First-principles data

single Cr adatom on clean RuAl(110); RPBE (remark: the same calculation in r2SCAN+rVV10 missed its lab check on barriers); minimum activation energy for surface diffusion by hopping: 0.633 eV
fluorinated monoclinic HfO2(-111), with 18.3 F per nm², N atom (bonded to 2 C and Hf; one of 2 alike) of intact adsorbed HfCp(NMe2)3, coverage 0.76 per nm²; r2SCAN ΔSCF on r2SCAN+rVV10 geometries (remark: not checked against measurements; the surface is metastable, as it has a lower form; a bond of the surface opens); N 1s core-level shift (CLS) vs. N bonded to 2 C and Hf in gas-phase CpHf(NMe2)3, averaged over 3 such atoms: 1.31 eV; initial-state term of the N 1s BE shift, ref. N bonded to 2 C and Hf in gaseous HfCp(NMe2)3 (average of 3 such atoms): 2.12 eV; final-state contribution to the N 1s core-level shift vs. N bonded to 2 C and Hf in gas-phase HfCp(NMe2)3, averaged over 3 such atoms: -0.81 eV
OH-terminated α-cristobalite SiO$_{2}$(101), 4.9 single SiOH/nm², reaction O-Hf(NEtMe)3* + AcOH → O-Hf(NEtMe)2(OAc)* + HNEtMe (co-reactant's ligand exchange; following O-H* + Hf(NEtMe)4 → O-Hf(NEtMe)3* + HNEtMe; the grafted Hf is bonded to one O and one OH of the surface), 1.63 nm² supercell; rev-vdW-DF2//r2SCAN+rVV10 (remark: r2SCAN+rVV10 missed its lab check on barriers; a higher saddle may lie on the way; a lower path may exist; the saddle may be that of another motion); ΔE‡ (from the adsorbed state): 0.78 eV
Si/Ti-terminated C54-TiSi$_{2}$(131) with one Ti atom at 2.8 Å depth replaced by Ge, indexed with a < b < c, Ge off-site after relaxation; rev-vdW-DF2 (remark: this method missed its lab check on pure metals; metastable, as a structure with a displaced host atom lies lower); E$_{f}$(Ge_Ti) with respect to solid Ge and Ti: 3.86 eV; segregation energy E$_{seg}$ with respect to the same type of site at a depth of 4.6 Å (negative if this site is favoured): -0.08 eV
N vacancy near the interface of Si$_{3}$N$_{4}$ on the polar faces of GaN, 2.2 Å into amorphous Si$_{3}$N$_{4}$ from interface 2 (N face, (000$\bar{1}$), of GaN), site bonded to 3 Si; HISS (remark: one site in one model; a nearby site is lower; a lower state of another sort isn't counted; its rebonding leaves an atom further out short of a bond; not converged with the cell's size; the same calculation in HSE06 missed its lab check); defect effective U parameter centered on charge state +2: -0.68 eV
silyl-transfer reaction SiH$_{2}$I$_{2}$ + Si$_{2}$Cl$_{6}$ → SiH$_{2}$ISiCl$_{3}$ + SiCl$_{3}$I in the gas phase; ωB97X-D3(BJ); entropy of reaction at 298 K and 1 bar: 13.6 J/(mol K); ΔZPE_rxn: -0.8 kJ mol⁻¹
Ga$_{2}$O$_{3}$ in the amorphous phase, Ga atom (bonded to 4 O; 3.12 Å from the defect) at an O vacancy (charge 0; the missing O was bonded to 3 Ga; nearest metals Ga at 1.4 Å, Ga at 1.6 Å, Ga at 2.3 Å, Ga at 3.1 Å and Ga at 3.6 Å); HSE06 on r2SCAN geometries (remark: such values missed their lab check; a learned potential made the glass); ⁷¹Ga quadrupolar coupling constant C_Q: -14.9 MHz
Ru (#194), brittle cleavage on a (0001) plane containing an interstitial hydrogen layer, 1 H per 2 primitive in-plane unit cells (planar density 7.9 × 10¹⁴ cm⁻²), electrically neutral cell, fracture plane between layers initially 2.13 Å apart; RPBE on rescaled r2SCAN geometries (remark: not checked against measurements); Griffith work of fracture after relaxation (both fracture surfaces together): 3.74 J m-2
antipolar orthorhombic (Pbca) ZrO2 with Ba on 6.25% of the cation sites and compensating vacancies on 3.12% of the O sites, clamped to the polar phase's (111) plane at -2% biaxial strain, in its own lowest orientation, one quasi-random Zr30Ba2O62 cell; HSE06 on r2SCAN+rVV10 geometries (remark: not checked against measurements); energy of the highest filled state with respect to the polar Pca2_1 film's, with the anions as the alignment reference: -0.12 eV; E$_{CBM}$ − E$_{CBM}$(polar Pca21 film), aligned at the anions: 0.01 eV
ZnGaInO$_{4}$ (#10), W incorporated on the In sublattice paired with a native O interstitial, cation-ordered structure, In site coordinated by 6 O, average distance 2.19 Å, total magnetic moment 1 μB for q = +2 and 0 μB for q = +1, metastable configuration for q = +1; DD-r2SCAN (remark: one charge is never the lowest (negative U); such values missed their lab check); vertical luminescence energy for conduction-band electron capture, initial defect charge +2: 0.84 eV; E$_{opt}$ (vertical), electron photoionization to the conduction band from charge +1: 3.77 eV; vertical luminescence energy for valence-band hole capture, initial defect charge +1: 0.31 eV; vertical optical ionization energy, hole to the valence band, initial charge state +2: 3.24 eV
AlH(CH3)2 adsorbed on Al/Sc-terminated Al3Sc(111) precovered with 8.6 Br per nm², 1.16 nm² cell; rev-vdW-DF2; nearest surface Sc distance from adsorbate H: 1.98 Å; intramolecular Al–C bond length of the adsorbed species: 1.96 Å; intramolecular Al–H bond length of the adsorbed species: 1.79 Å
interstitial O in amorphous In-Ga-Zn oxide (In:Ga:Zn = 3:2:1), mean over sites; HSE06 (remark: a learned potential made the glass; not checked against measurements; it may sooner change its charge at some sites; a lower hop is often missed); lowest single-hop barrier (charge -2, the spare oxide ion moves on): 0.79 eV